First-principles data

Q: What does r2SCAN give for an H atom (of a hydroxyl; nearest O at 0.985 and 1.82 Å; its O has Ga at 1.95 Å (which has 5 O), In at 2.21 Å (5 O)) at interstitial H (charge -1; as a hydroxyl; nearest metals Ga at 2.4 Å, Ga at 2.6 Å, In at 2.6 Å, Ga at 2.7 Å and In at 3.0 Å) in amorphous In-Ga mixed oxide with a molar In-to-Ga ratio of 1:2 (remark: such values missed their lab check, which had only other elements; a learned potential made the glass; metals trap two of the electrons, and in HSE06 such forms are almost never as stable as charge +1)?
A: The nuclear quadrupole coupling constant C_Q of ²H is 0.231 MHz and the electric field gradient asymmetry parameter is 0.05.

Q: What does ωB97M-V/SMD//B3LYP-D4 give for the aqueous cleavage of the Si-C bond of Si(OH)3-CH3 (a cluster model of a low-k organosilicate) by HF (6 further explicit waters, etchant at 1 mol/L, associative path) (remark: this method missed its lab check)?
A: The contribution of the gas-phase electronic energy to Δ‡G at T = 25 °C is 87.4 kJ mol⁻¹, the ΔΔG‡_solv (continuum model, 25 °C) is 13.2 kJ mol⁻¹, the ΔZPE‡ at 25 °C is 8.1 kJ mol⁻¹, the thermal enthalpy part of the Gibbs energy barrier at 25 °C is -1.8 kJ mol⁻¹ and the entropy term (-TΔS) of the free energy barrier at 25 °C is 57.6 kJ mol⁻¹.

Task: estimate the LAK on r2SCAN geometries result for bulk SiGe (F-43m) in which 3.12% of the silicon sites are occupied by vanadium (impurity density 7.3×10²⁰ cm⁻³) (ordered alloy, periodic array of neutral dopants, at the undoped r2SCAN lattice, no spin-orbit coupling) (remark: not checked against measurements).
Answer: VBM position above E_F 0.178 eV and E_C − E_F 1.372 eV

Task: estimate the rev-vdW-DF2 result for ring fragment cyclo[CH2CH2CH2CH2CH2] adsorbed on the Al-terminated NiAl(100) facet.
Answer: longest carbon-carbon bond length in the adsorbate 1.55 angstrom

Q: What does HSE06 on r2SCAN+rVV10 geometries give for Fe-doped rocksalt AlN with 16.7% of the cation sites substituted (stress-free, one quasi-random Al40Fe8N48 cell) (remark: this method missed its lab check; an electronic state is unsure; a structure has almost no gap, so the k-mesh may be too coarse)?
A: The theoretical energy band gap (counting any defect levels) is 0.64 eV.

Q: What does HISS give for N-vacancy defect near the interface between HfO2 and GaN(0001) (6.2 Å into the GaN from interface 2, the N face, (000-1), of GaN against HfO2, total charge +2, reaction: H in the N vacancy → the vacancy + H on a nearby anion) (remark: one path at one site in one model; an end point may not be fully relaxed; a higher saddle may be missing; the path dips below its end; the products have a lower arrangement; not checked against measurements)?
A: The reverse energy barrier is 0.93 eV.

Task: estimate the harmonic transition-state theory on RPBE//rev-vdW-DF2 result for the reaction Ir(CH2CHCH2)3* → Ir(CH2CHCH2)2(CH2CCH2)* + H* on Ir(111) precovered with 5.6 NH per nm² (1.61 nm² cell) (remark: the layer has a lower arrangement that the search missed; the search may have missed a lower arrangement of the layer; may be too fast, as any rise to the separated fragments isn't counted; the reactant is unbound in this method, so this means little).
Answer: decadic logarithm of the forward rate coefficient in s⁻¹ at 200 °C -1.1, decadic logarithm of the forward rate coefficient in s⁻¹ at 300 °C 1.2 and decadic logarithm of the forward rate coefficient in s⁻¹ at 400 °C 2.9

Q: What does r2SCAN give for an intact Si-O bond near the HfO2/Si interface on the (001) face (0.1 Å into the Si from interface 2, the lower (001) face of Si against HfO2, total charge 0, reaction: Si-O + H2 → Si-H + H-O) (remark: one path at one site in one model; the products have a lower arrangement; only H's modes are counted; not checked against measurements)?
A: The change in forward barrier height due to zero-point energy, for hydrogen is 0.040 eV, the ΔZPE of the forward barrier for D is 0.028 eV, the zero-point energy correction to the reverse barrier for hydrogen is -0.100 eV, the ZPE correction to the reverse activation energy (D) is -0.070 eV, the reaction ZPE change, products minus reactants, with ¹H is 0.139 eV and the ZPE correction to the reaction energy (D) is 0.099 eV.

Q: What does HSE06 on r2SCAN geometries give for an In atom (neighbours O at 2.09, 2.11, 2.11, 2.16 and 2.36 Å; H at 1.98 Å; nearest metal Zn at 3.31 Å; 1.95 Å from the defect) at an O vacancy holding one H (charge +1; as H on metal; the missing O was bonded to 3 In and 1 Zn; nearest metals In at 1.9 Å, In at 2.3 Å, In at 2.3 Å, Zn at 2.7 Å and In at 3.3 Å) in amorphous In-Zn mixed oxide with a molar In-to-Zn ratio of 2:1 (remark: such values missed their lab check, which had only other elements; a learned potential made the glass; the sign means little, as η is near 1)?
A: The ¹¹⁵In nuclear quadrupole coupling constant (C_Q) is 138 MHz and the electric field gradient asymmetry parameter is 0.99.

Q: What does DD-PBE0 on HSE06 geometries give for a Cd atom occupying an Al lattice site (Cd_Al) in alpha-aluminium oxide (charge +1, spin 1, about C3 symmetry, nucleus: O with 3 Al at 1.88 to 2.01 Å and 1 Cd at 2.15 Å, with the most spin, mean of 3 alike)?
A: The ¹⁷O A_iso is -18.2 MHz, the axial component of the ¹⁷O hyperfine tensor, (A∥ − A_iso)/2 is -25.3 MHz, the electric quadrupole interaction constant eQV_zz/h of O-17 is -5.01 MHz and the Voronoi spin population of the atom is 0.292 electrons.

Q: What does r2SCAN+rVV10 give for the band of the O-H stretch of OH bonded to Si (the lower in wavenumber of 2 such; one mode per cell) at the reacting site after the step O-SiMe3* + Si2Cl6 → O-Si(SiCl3)Cl2* + SiMe3Cl (earlier: SiMe3(NMe2) binds at O-H and loses NMe2 as HNMe2; SiCl3 = trichlorosilyl) on α-cristobalite SiO2(101) surface with 4.9 single silanol groups per nm² (1.6 nm² cell) (remark: such values missed their lab check in r2SCAN+rVV10; the product may have lower forms)?
A: The band position (harmonic approximation) is 3790 1/cm, the ν_anh (Morse estimate) is 3602 1/cm and the vibrational wavenumber in the harmonic approximation with hydrogen exchanged for deuterium is 2760 1/cm.

Q: What does LAK on r2SCAN geometries give for an O atom (bonded to 2 In and 1 Ga at 1.81 to 2.13 Å) in amorphous In-Ga mixed oxide with a molar In-to-Ga ratio of 3:1 (defect-free, quenched sample 5) (remark: such values missed their lab check; a learned potential made the glass)?
A: The NQCC C_Q for ¹⁷O is 4.69 MHz.

Task: estimate the G0W0@ωB97X-D3(BJ)//ωB97X-D3(BJ) result for gaseous Nb(OH) (name: hydroxoniobium) (remark: not checked against measurements).
Answer: ionization energy of occupied level 1, counted from the highest, degenerate levels grouped 6.9 eV, ionization energy of occupied level 2, counted from the highest, degenerate levels grouped 7.0 eV, ionization energy of occupied level 3, counted from the highest, degenerate levels grouped 7.3 eV, ionization energy of occupied level 4, counted from the highest, degenerate levels grouped 11.8 eV, ionization energy of occupied level 5, counted from the highest, degenerate levels grouped 12.1 eV and ionization energy of occupied level 6, counted from the highest, degenerate levels grouped 16.1 eV

Task: estimate the ωB97X-D3(BJ) result for the vapor-phase ligand metathesis of SiCl(CH2CH3)2(CH3) with Zn(C2H5)2 giving SiCl(CH2CH3)3 and Zn(C2H5)(CH3).
Answer: entropy of the singlet transition state relative to the separated reactants at 298 K and 1 bar -225.6 J/(mol K) and change in zero-point energy on going from the free reactants to the singlet transition state 7.2 kJ mol⁻¹

Q: What does r2SCAN give for the Y–N complex (Y_Al–N_i) in w-aluminium nitride (charge +3, C1 symmetry, local vibrational mode: the highest of 2, mainly a stretch of N-N) (remark: the structure may be metastable in r2SCAN)?
A: The isotopic shift in harmonic frequency on replacing the defect's ¹⁴N with ¹⁵N is -27.0 1/cm and the ¹⁴N → ¹⁵N isotope shift of the harmonic frequency for an N atom 1.25 Å from the defect N atom is -23.0 1/cm.

Q: What does LAK on r2SCAN geometries give for an O atom (bonded to 3 Ga; 3.09 Å from the defect) at an O vacancy with one H 2.4 Å away (charge -1; as H on metal; the missing O was bonded to 3 Ga; the metals nearest to the vacant site are Ga at 1.5 Å, Ga at 1.7 Å, Ga at 2.1 Å, Ga at 3.1 Å and Zn at 3.4 Å) in amorphous Ga-Zn mixed oxide with a molar Ga-to-Zn ratio of 5:1 (remark: such values missed their lab check; a learned potential made the glass; metals trap two of the electrons)?
A: The NQCC C_Q for ¹⁷O is 3.27 MHz.

Q: What does HISS give for a single oxygen vacancy near the interface between (100)-oriented orthorhombic Hf0.5Zr0.5O2 and the amorphous SiO2 beneath it (5.9 Å into the orthorhombic Hf0.5Zr0.5O2 from interface 1, total charge +2, reaction: H in the O vacancy + H on a nearby anion → the vacancy + H2) (remark: one path at one site in one model; the reactants have a lower arrangement; not checked against measurements)?
A: The forward energy barrier is 1.05 eV and the ΔE = E_final − E_initial is 0.90 eV.

Task: estimate the LAK on r2SCAN geometries result for an O atom (bonded to 3 In and 1 Zn at 1.98 to 2.25 Å) in amorphous In-Ga-Zn oxide (In:Ga:Zn = 10:1:1) (defect-free, quenched sample 5) (remark: such values missed their lab check; a learned potential made the glass).
Answer: NQCC C_Q for ¹⁷O -2.48 MHz

Task: estimate the r2SCAN result for an O atom (bonded to 1 In, 1 Ga and 2 Zn; 2.99 Å from the defect) at an O vacancy (charge 0; the missing O was bonded to 1 Ga and 2 Zn; nearest metals Zn at 1.3 Å, Ga at 1.6 Å, Ga at 2.8 Å, Zn at 2.9 Å and Zn at 3.4 Å) in non-crystalline In–Ga–Zn oxide with [In]:[Ga]:[Zn] = 1:3:6 (remark: such values missed their lab check; a learned potential made the glass).
Answer: NQCC C_Q for ¹⁷O 1.65 MHz and electric field gradient asymmetry parameter 0.85

Task: estimate the HSE06 result for the W–vacancy complex (W_In–V_Ga) in indium gallium zinc oxide in P2/m (with its cations ordered, on the In site with 6 O neighbours at a mean 2.19 Å, net spin 1 μB at charge +1 and 0 μB at charge 0, in a metastable form at charge +1) (remark: the same atoms are lower as another defect; the carrier changes its orbital on the way; such barriers missed their lab check, and real ones can be far lower).
Answer: classical barrier for electron capture at charge state +1 (configuration-coordinate diagram) 0.18 eV, Marcus barrier for conduction-band electron capture by the +1 charge state 0.34 eV and Marcus barrier for valence-band hole capture by the 0 charge state 0.00 eV

Task: estimate the r2SCAN result for C trapped at a vacancy of Ni in nickel monosilicide in Pnma (C next to 4 Si and 1 Ni) (remark: rough, from a coarse k-mesh).
Answer: defect relaxation volume 1.0 Å³

Q: What does rev-vdW-DF2 give for the band of the C-C stretch of CH bonded to two C and Rh (mixed with the bend of CH bonded to two C and Rh; the higher in wavenumber of 2 such; 2 modes per cell) at the reacting site before the step C5H5* + H* → CpH (earlier: CpH dissociates at a bond to H) on clean Rh(111) (1.0 nm² cell) (remark: such values missed their lab check in r2SCAN+rVV10)?
A: The intensity-weighted ⟨ν̃_harm⟩ is 1271 1/cm.

Q: What does LAK on r2SCAN geometries give for an In atom (bonded to 6 O at 2.13 to 2.29 Å) in amorphous In-Ga oxide (In:Ga = 2:1) (defect-free, quenched sample 6) (remark: such values missed their lab check, which had only other elements; a learned potential made the glass)?
A: The ¹¹⁵In nuclear quadrupole coupling constant (C_Q) is -94 MHz.

Q: What does r2SCAN+rVV10 give for the band of the O-H stretch of weakly hydrogen-bonded OH bonded to two Hf (one mode per cell) at the reacting site after the step O-H* + SiH3(NSi2H6) → O-SiH3* + disilazane on hydroxylated m-HfO2(-111) surface (OH coverage: 2.3 nm⁻² terminal, 2.3 nm⁻² bridging) (1.3 nm² cell) (remark: such values missed their lab check in r2SCAN+rVV10; the product may have lower forms)?
A: The band position (harmonic approximation) is 3599 1/cm and the vibrational wavenumber in the harmonic approximation with hydrogen exchanged for deuterium is 2621 1/cm.